orthorhombic Zr2CdN (Cmcm, #63) by PET-OMat-S (machine-learned potential) → formation enthalpy -1.04 eV/atom
rhombohedral LaAuSeTe (R-3m, #166) by SevenNet-l3i5 (machine-learned potential) → formation enthalpy -1.20 eV/atom
monoclinic SnZr3S8 (C2/m, #12) by HSE06+D3(BJ) → formation enthalpy -1.52 eV/atom
RbSr2O6At (R-3) by HSE06 → formation enthalpy -1.66 eV/atom
cubic ordered Mg0.25Zn1.75Si (P-43m, #215) by PET-OMat-S (machine-learned potential) → formation enthalpy 0.08 eV/atom
tetragonal Ba2Ga (I4/mmm, #139) by vdW-DF2 → formation enthalpy -0.33 eV/atom
cubic SrCu5 (F-43m, #216) by PBEsol → formation enthalpy 0.08 eV/atom
tetragonal Nb6WPt (I4/mmm, #139) by r2SCAN+D3(BJ)+SOC → formation enthalpy -0.17 eV/atom
tetragonal Zr4PdZn (P4/mmm, #123) by PBEsol → formation enthalpy -0.35 eV/atom
tetragonal Pd2PtAl (P4/mmm, #123) by r2SCAN → formation enthalpy -0.59 eV/atom
hexagonal Hf4AuGaN2 (P-6m2, #187) by LDA (remark: doubtful: it includes the strain energy of another functional's geometry) → formation enthalpy -1.33 eV/atom
cubic V3W5 (Im-3m, #229) by LDA (remark: doubtful: it includes the strain energy of another functional's geometry) → formation enthalpy -0.07 eV/atom